CaMgVI6 (P312), +1% biaxial strain in the (0001) plane; LDA; net moment: 0.3 μB per atom